Simulation summary

VNiGe (110) in Pnma (9.3 Å thick) was studied in DFT-HSE06, where its calculated band gap equals 0.0 eV. Ag₄GeSb₃ in Pm3̄m was studied in DFT-r2SCAN, where its density equals 7.910 g/cm³, its mean distance to the nearest neighbour equals 2.836 Å, its lattice constant a equals 5.672 Å and its mean distance from Ag to its 6 nearest neighbours equals 2.836 Å. The (11-20) surface of SrTiSn3 in P63/mmc (13.8 Å film) was studied in DFT-PBEsol, where its density of states within about 0.2 eV of the Fermi level equals 0.740 states/eV per atom. Within DFT-HSE06, TiNb₂Mo₄Ag in C2/m (remark: doubtful: the average over energy may be far from the value at the Fermi level itself, and can even change the other way) is found to have a density of states within about 0.4 eV of the Fermi level of 0.750 states/eV per atom. A neutral H interstitial in KMo6S8 in R-3 (30-atom cell) was studied in DFT-r2SCAN, where its density of states within about 0.4 eV of the Fermi level equals 0.537 states/eV per atom. A sulfur-on-oxygen substitution in eta-carbide-type Ti₃Cu₃O (substitution level 1/4) was studied in DFT-r2SCAN, where its lattice constant a equals 11.29 Å, its mean distance from the doped site to its 6 nearest neighbours equals 2.284 Å and its change in volume per atom equals 3.756 %. Within r²SCAN+D3(BJ), ordered Nb₂Se₀.₅S₀.₅ in Imma is found to have a formation energy of -0.7 eV/atom. A 2D sheet of U₄O₈Br₃Cl was studied in DFT-r2SCAN, where its net magnetic moment equals 0.2 μB/atom. Within DFT (LDA), ordered Si₀.₅Sn₀.₅ in I2₁3 is found to have a density of states within about 0.2 eV of the Fermi level of 0.395 states/eV per atom. Within DFT-PBEsol, LaAg₂Al₂ (100) in I4/mmm (9.0 Å thick) is found to have a work function of 3.8 eV. Within DFT-r2SCAN, neutral antisite silver on the nickel sublattice (6-fold site) in AgNi₅Se₈ in I4̄m2 (28-atom simulation cell, with respect to the elemental phases) is found to have a formation energy of 1.6 eV. Within DFT-HSE06, a (0001)-oriented slab of MnIr₂Al₄ (approximately 13 Å thick, indexed in the ordered unit cell, with Sn on the outermost Al sites) is found to have a net magnetic moment of 0.5 μB/atom. Within HSE03, TlAsTe₂ (112̄0) in R3m (8.3 Å thick) is found to have an electron affinity of 3.6 eV. A neutral lutetium-site vacancy (11-fold site) in Lu₄B₃C₄ in P2/m (44 atoms per supercell) was studied in OFR2, where its density of states within about 0.4 eV of the Fermi level equals 0.223 states/eV per atom. Within PET-OMat-S+D3(BJ) (machine-learned potential), an antimony-on-tellurium substitution (next to 4 Zn) in HgZn₂S₂Te in P3m1 (substitution level 1/8) is found to have a substitution energy of 1.4 eV. Within DFT-HSE06, Ga substituting for Sn in HgSnBi2 in Fm-3m (1 in 8) (remark: doubtful) is found to have a substitution energy of -0.2 eV.